First-principles data

[rVV10] Bi1 I1 Zn1 (space group #63) (remark: without LO-TO splitting): top zone-centre optical mode = 175 cm⁻¹
[r2SCAN meta-GGA] Cd4 Hg1 Se6 Zn1 (space group #156) (remark: without LO-TO splitting): top zone-centre optical mode = 221 cm⁻¹